Calculated properties

1. MgRhGa in No. 62, ISPIN = 1: r²SCAN mass density 6.66 g/cc, E_coh per atom 3.90 eV atom⁻¹, total density of states (TDOS) at EF 0.341 per eV per atom